Calculated properties

We ran PBEsol molecular dynamics on one impact of a neutral 25 eV Ar atom on H-saturated Si(111) (one H per top Si) after 5.2 nm⁻² of exchange, Cl replacing H (incident along the surface normal, on a trajectory passing 1.16 Å from the Cl atom 2.0 Å above the top and 1.16 Å from the Si atom 0.1 Å below the top, substrate at 0 K) (remark: not checked against measurements; one trajectory, not a mean) and found that its kinetic energy E_k of Ar after scattering from the surface is 1.95 eV and its energy ratio E_1/E_0 of the scattered Ar projectile is 7.8 %.